Simulation summary

Crystal  Space group  Method  Calculated bandgap energy [eV]
Sc2Al3B3N8  Pm  HSE06  3.46